At the r2SCAN+U level, Li2Mn3O7 (P-1) shows an energy above the convex hull of 18 meV per atom and a D_calc of 4.08 g/cm3. According to r²SCAN, strontium lanthanum scandium oxide (SrLaScO4) (Cmc2_1) has an electron band mass of 0.99 mₑ. At the r²SCAN level, NaGe2N3 (Cmc21) shows an electron effective mass along [001] of 0.26 mₑ, an effective electron mass in the b direction of 0.30 mₑ and an effective mass of electrons along the crystallographic a axis of 0.31 mₑ. According to r²SCAN, BaRhZn2Ge (P4/mmm) has a mean atomic volume of 22.6 Å3/atom.